crystal, space group, case, method, result
OsPd8, I4/mmm, -, DFT (LDA), density of states N(E) averaged over approximately EF ± 0.2 eV 1.684 states/eV per atom; maximum site-projected spin moment 0.000 Bohr magnetons; DOS spin polarization near EF 4.40 %
Ba6NiAu, P-31c, -, DFT (PBEsol), V/N 46.9 Å3/atom
Zn3Pd5, #65, (010) in-plane biaxial strain of -1.5%, DFT (PBEsol), density of states N(E) averaged over approximately EF ± 0.2 eV 0.353 states/eV per atom; energy difference ΔE with respect to the unstrained lattice 4.740 meV atom⁻¹; mean in-plane stress (negative in compression) -3.722 GPa
In2AlSbAs2, Imm2, -, hybrid DFT (HSE06), calculated band gap 0.60 eV